Computed values

We ran HSE06 on r2SCAN geometries on an O atom (bonded to 1 In and 3 Zn at 1.94 to 2.14 Å) in amorphous indium-zinc oxide (1:2 In:Zn) (pristine, quenched model 5) (remark: such values missed their lab check; a learned potential made the glass) and found that its ¹⁷O quadrupolar coupling constant C_Q is -1.28 MHz.
We ran r2SCAN on HSE06 geometries on Cr_Al in wurtzite aluminum nitride (P6_3mc) (charge -2, spin 5/2, about C3v symmetry, nucleus: Cr with 4 N at 2.13 to 2.15 Å, part of the defect and with the most spin) (remark: not checked against measurements) and found that its eQV_zz/h at the ⁵³Cr nucleus is 1.63 MHz.
When the (C_Si–S_C) defect complex in 4H-silicon carbide (P6_3mc) (4H polytype, charge +1, spin 1/2, on the hexagonal site of C and the quasi-cubic site of Si, about Cs symmetry, nucleus: S with 3 Si at 2.13 to 2.15 Å, part of the defect, 2.45 Å from the atom with the most spin) is calculated with PBEsol on HSE06 geometries (remark: the isotropic part lacks core polarization), the A_iso(³³S) is 44.0 MHz and the b(³³S) [A∥ = a + 2b] is 1.75 MHz.
When an O atom (bonded to 2 In and 2 Ga; to 2 In and 1 Ga without the defect; 3.67 Å from the defect) at interstitial H (charge -1; as a hydroxyl; nearest metals Ga at 2.5 Å, In at 2.7 Å, Ga at 2.8 Å, Ga at 3.0 Å and In at 3.1 Å) in amorphous indium-gallium oxide (1:2 In:Ga) is calculated with r²SCAN (remark: such values missed their lab check; a learned potential made the glass; metals trap two of the electrons, and in HSE06 such forms are almost never as stable as charge +1), the ¹⁷O quadrupolar coupling constant C_Q is -3.46 MHz and the EFG tensor asymmetry is 0.55.
We ran RPBE//rev-vdW-DF2 on the surface reaction Al(CH3)Cl2* → Al(CH3)Cl* + Cl* over θ-CuAl2(101) (Al/Cu termination) (remark: this method puts whole depositions too far uphill) and found that its reaction energy relative to isolated adsorbed species, without coadsorbate interactions is -0.01 eV.
We ran LC-ωPBE-D3(BJ)/SMD//B3LYP-D4 on water-induced Si–O bond scission in aqueous SiF3-OSiH3 (a molecular model of SiO2) (4 additional explicit water molecules, pure water, associative mechanism) (remark: this method missed its lab check) and found that its free energy of the pre-reaction complex with respect to the isolated reactants at 25 °C is 30.2 kJ/mol, its ΔG‡(TS1) vs. separated reactants (Si–O formation, 25 °C) is 34.5 kJ/mol, its Gibbs free energy of the first intermediate (adduct) relative to the separated reactants at 25 °C is 10.3 kJ/mol, its Gibbs energy ΔG of the 2nd intermediate (addition complex) relative to the infinitely separated reactants at 25 °C is 6.3 kJ/mol, its relative Gibbs energy of TS3 (Si-O scission and H transfer, 25 °C, separated reactants = 0) is 38.3 kJ/mol and its product-complex free energy at 25 °C, referenced to the free reactants is 14.4 kJ/mol.
When the formation of AlI2* and I* from AlI3* on the Al/Co-terminated CoAl(110) slab with Cl preadsorbed at an areal density of 6.6 nm⁻² (lateral cell area: 0.91 nm²) is calculated with optB88-vdW//rev-vdW-DF2 (remark: the same calculation in rev-vdW-DF2 missed its lab check on clean surfaces' barriers; the layer rearranges into a higher form than its reference, and a lower one may exist; the saddle has no imaginary mode on a rigid slab), the intrinsic activation energy of the surface step, from the adsorbed reactant is 0.75 eV.
When interstitial Pd in amorphous Ru70Ta30 (relaxed from the largest voids, site-averaged) is calculated with PBEsol on r2SCAN geometries (remark: the same calculation in r2SCAN missed its lab check; a learned potential made the glass; some hops end in hardly any well; single hops understate the barrier to diffusion), the activation energy of the lowest-barrier elementary jump is 1.84 eV.
We ran DD-r2SCAN on Va_Si in zircon (ZrSiO4) (spin-polarized, total moment 1 μB at charge state -1 and 0 μB at charge state -2, not the lowest-energy structure but a metastable one at charge state -1) (remark: one charge is never the lowest (negative U); such barriers missed their lab check, and real ones can be far lower) and found that its classical barrier for electron capture at charge state -1 (configuration-coordinate diagram) is 1.62 eV, its activation barrier for capture of an electron at charge -1, Marcus model is 0.66 eV and its non-radiative hole-capture barrier by Marcus theory, starting from charge state -2 is 0.42 eV.
When the first transition state in the aqueous cleavage of the Si-O bond of Si(OH)2-O in the ring Si(OH)2O(SiH2O)4 (a cluster model of SiO2) by F⁻ with NH4⁺ (3 further explicit waters, etchant at 1 mol/L, its parts already together, associative path; at this point: Si-F forms) is calculated with B3LYP-D4/C-PCM, the Si–O distance to the leaving group is 1.680 angstrom, the imag. freq. (abs. value) is 160 1/cm, the incipient Si–F bond length is 2.215 angstrom and the attack angle relative to the bond to the leaving group is 177 deg.
We ran PBEsol on lattice diffusion of Cu in Ru (remark: the same calculation in r2SCAN missed its lab check) and found that its activation energy of diffusion, Ea, with any defect formation energy included is 5.02 eV.
We ran DD-PBE0 on HSE06 geometries on the (C_Al–Hf_Al) defect complex in α-alumina (R-3c) (charge +1, spin 1/2, about C3 symmetry, nucleus: Al with 6 O at 1.82 to 2.14 Å, 3.19 Å from the atom with the most spin, mean of 3 alike) (remark: this charge is never the stable one) and found that its quadrupole coupling constant CQ(²⁷Al) is 5.27 MHz and its net spin within the atom's Voronoi cell is 0.006 electrons.
We ran LDA on an anatase cell of 16 TiO2 units with 1 In and 1 P occupying Ti positions (minimum-energy configuration among those sampled, fully optimized, Pm symmetry, axes as in undistorted anatase, ordered a ≤ b) (remark: the same calculation in PBEsol on the r2SCAN+rVV10 structure missed its lab check) and found that its optical dielectric constant along the a axis is 6.57, its ion-clamped dielectric constant along b is 6.15 and its optical dielectric constant along the c axis is 5.69.
We ran PBEsol on HSE06 geometries on Zn on Si's site next to interstitial Ni in diamond cubic Si (Fd-3m) (charge 0, spin 1, about C3v symmetry, nucleus: Si with 4 Si at 2.35 to 2.37 Å, 4.3 Å from the atom with the most spin, mean of 6 alike) (remark: the ground state is unsure) and found that its net spin within the atom's Voronoi cell is 0.029 electrons.
When a bilayer of GaSe-type Ga2SSe (S-Ga-Ga-Se from the bottom) on GaSe in AbbA CaaC stacking (bottom-up stacking notation, uppercase anions, strained into a commensurate 1×1 cell) is calculated with HSE06-D3(BJ) on r2SCAN+rVV10 geometries (remark: not checked against measurements; sensitive to the layer spacing, which this method didn't relax), the E_rel (reference: AbbA BccB stacking) is 2.16 meV per unit cell.
We ran transition-state theory with Eckart tunneling on PW6B95-D3(BJ)//ωB97X-D3(BJ) on the gas-phase reaction CH3CH2OH + SiCl(OSiH3)3 → HCl + Si(OSiH3)3(OCH2CH3) (second reactant: a molecular model of a chloride; surface modeled: silica) (remark: not checked against measurements) and found that its log10 of the bimolecular rate constant in cm³/(molecule·s) at 100 °C (high-pressure limit) is -23.1, its log10 of the bimolecular rate constant in cm³/(molecule·s) at 200 °C (high-pressure limit) is -21.7, its log10 of the bimolecular rate constant in cm³/(molecule·s) at 300 °C (high-pressure limit) is -20.7 and its log10 of the bimolecular rate constant in cm³/(molecule·s) at 400 °C (high-pressure limit) is -20.0.
We ran ωB97M-V/C-PCM//B3LYP-D4 on the aqueous reaction Si(OH)F2-NHSiH3 + HF + HCl (Si–N cleavage, silicon nitride cluster model) (associative mechanism, not the lowest pathway located, 3 additional explicit waters, preformed etchant complex at 1 mol/L) (remark: this method missed its lab check; rough, as a constrained structure stands in for a saddle; ωB97M-V's Si-N barriers are far below those from measured etch rates) and found that its overall free-energy barrier ΔG‡ (25 °C, largest climb from the reactants or any earlier minimum) is 46.9 kJ/mol.
We ran HSE06+D3(BJ)//r2SCAN+rVV10 on Pt_4 cluster supported on a MoTe2 monolayer (lowest-lying isomer found, unreacted with the support) (remark: the same calculation in r2SCAN+rVV10 missed its lab check) and found that its Eb = [n E_adatom/slab − E_cluster/slab − (n − 1) E_slab]/n is 0.41 eV, its E_bind per atom, free-atom reference (positive = stable) is 4.03 eV and its fragmentation energy, N → 2 + 2 atoms, both fragments adsorbed is 1.70 eV.
We ran r²SCAN on a Ga atom (bonded to 4 O at 1.83 to 1.87 Å) in Ga2O3 in the amorphous phase (pristine, quenched model 5) (remark: such values missed their lab check; a learned potential made the glass) and found that its NQCC C_Q for Ga-71 is -18.5 MHz and its EFG tensor asymmetry is 0.52.
When the reaction HF(g) → F(surface) + 1/2 H2(g) on initially bare HfN(100), after adsorbing 14.7 F per nm² (0.81 nm² cell) is calculated with r2SCAN+rVV10 (remark: not checked against measurements; a rebuilt layer, which a real surface needn't reach; r2SCAN+rVV10's magnetism here may be an artefact), the integral reaction energy at this coverage, averaged from zero coverage is -2.24 eV.
When Ru_Ti in rutile (titanium dioxide) (charge +1, spin 3/2, about D2h symmetry, nucleus: O with 3 Ti at 1.95 to 1.96 Å, 4.09 Å from the atom with the most spin, mean of 8 alike) is calculated with PBEsol on HSE06 geometries, the ¹⁷O isotropic hyperfine coupling constant is -0.13 MHz, the uniaxial hyperfine constant b of the oxygen-17 nucleus (A∥ = a + 2b) is -0.28 MHz, the ¹⁷O quadrupole coupling constant is 0.97 MHz and the net spin within the atom's Voronoi cell is 0.004 electrons.
We ran HSE06 on r2SCAN geometries on a Ga atom (bonded to 4 O; 3.60 Å from the defect) at interstitial H (charge -1; as a hydroxyl; nearest metals In at 2.4 Å, Ga at 2.5 Å, Ga at 2.7 Å, In at 2.8 Å and In at 2.8 Å) in amorphous InGaZnO_x (In/Ga/Zn molar ratio 1/4/1) (remark: such values missed their lab check; a learned potential made the glass; metals trap two of the electrons, and in HSE06 such forms are almost never as stable as charge +1; includes a lasting rearrangement of the glass) and found that its NQCC C_Q for Ga-71 is 16.6 MHz.
When the reaction Mo((CH3)3CN)2(NH3)* → Mo((CH3)3CNH)((CH3)3CN)(NH2)* on Mo/N-terminated β-Mo2N(001) is calculated with optB88-vdW//rev-vdW-DF2 (remark: the same calculation in rev-vdW-DF2 missed its lab check; the program warned about an electronic state), the intrinsic activation energy of the surface step, from the adsorbed reactant is 0.98 eV.
When an O atom (bonded to 3 In and 1 Zn; 2.57 Å from the defect) at interstitial H (charge -1; as H on metal; nearest metals In at 1.9 Å, In at 2.0 Å, Zn at 2.5 Å, In at 3.0 Å and In at 3.6 Å) in amorphous InGaZnO_x (In/Ga/Zn molar ratio 10/1/1) is calculated with HSE06 on r2SCAN geometries (remark: such values missed their lab check; a learned potential made the glass; usually not the lowest form at this charge), the ¹⁷O quadrupolar coupling constant C_Q is -3.54 MHz.
When an ordered monolayer of the amine C4H11N (R-NH2 → RNH2*, R = butyl) on unmodified titanium (0001) (packing density 4.49 molecules/nm², 1 per supercell) is calculated with optB88-vdW on rev-vdW-DF2 geometries (remark: not checked against measurements; r2SCAN+rVV10's magnetism here may be an artefact; without spin, though the layer may be magnetic), the reaction energy per molecule relative to the uncoated surface and gas-phase molecules (negative = favorable) is -1.49 eV.
When the band of the O-H stretch of hydrogen-bonded OH bonded to Si (the lower in wavenumber of 2 such; one mode per cell) at the reacting site before the step O-H* + (O)2Hf(C5H5)(NMe2)* → (O)3Hf(C5H5)* + HNMe2 (earlier: HfCp(NMe2)3 binds at O-H and loses NMe2 as HNMe2, then the grafted group loses NMe2 as HNMe2 to another O-H) on amorphous SiO2 with 4.1 OH per nm² (1.5 nm² cell) is calculated with r2SCAN+rVV10 (remark: such values missed their lab check in r2SCAN+rVV10; one small patch, and a learned potential made the glass), the ν̃_harm is 3409 1/cm and the harmonic wavenumber after deuteration (H → D) is 2485 1/cm.
When CH2CCHCCH* → CH2CCHCC* + H* on Al/Cu-terminated η2-CuAl(001) (axes b < c < a) is calculated with RPBE//rev-vdW-DF2, the intrinsic activation energy of the surface step, from the adsorbed reactant is 1.05 eV and the energy of the activated complex relative to the reactant in the gas phase is -0.84 eV.
When an ordered monolayer of the carboxylic acid C7H6O2 (R-COOH → RCOO* + H*, R = phenyl, H* on a surface anion) on pristine (10-10) face of GaN (packing density 4.06 molecules/nm², 2 per supercell) is calculated with rev-vdW-DF2 (remark: this kind of calculation missed its lab check; such changes were mostly too negative), the work function shift ΔΦ on coating (vacuum-level step, excluding band bending) is -1.29 eV.
When an In atom (bonded to 5 O; 3.78 Å from the defect) at an O vacancy holding one H (charge +1; as H on metal; the missing O was bonded to 3 Ga; nearest metals Ga at 1.7 Å, Ga at 2.0 Å, Ga at 2.3 Å, Ga at 3.3 Å and In at 3.5 Å) in amorphous indium-gallium oxide (1:1 In:Ga) is calculated with r²SCAN (remark: such values missed their lab check, which had only other elements; a learned potential made the glass), the indium-115 quadrupolar coupling C_Q is -160 MHz and the EFG tensor asymmetry is 0.41.
When gaseous Os(C10H14)(acac)2 (C10H14 has SMILES CC1=CCC2C=CCC1C2) (from the P21/c structure with 4 formula units per primitive unit cell, hypothetical, modelled on the Ru analogue's crystal packing) is calculated with rev-vdW-DF2, the dipole moment μ is 2.47 D, the average Os–O bond length is 2.088 angstrom and the average Os–C bond length is 2.177 angstrom.
When an N atom (bonded to 2 H and N) of intact adsorbed N2H4 on uncovered (100) face of Si0.5Ge0.5, reconstructed into asymmetric dimers with primitive (2×2) periodicity (areal coverage of 0.82 per square nanometer) is calculated with r2SCAN+rVV10 (remark: one random arrangement of the alloy), the nitrogen–hydrogen bond length is 1.02 angstrom, the d_N-N is 1.46 angstrom and the z − z(top heavy atom of the adsorbate-free surface) is 2.1 angstrom.
When the gas-phase ion-pair formation e⁻ + Mo(CO)(PMe3) → Mo(CO)⁻ + PMe3⁺ + e⁻ is calculated with CCSD(T)//ωB97X-D3(BJ) (remark: not checked against measurements; some of this molecule's thresholds have a large triples correction; a ground state's spin is unsure), the minimum energy thermochemically required for the reaction at 0 K is 8.56 eV.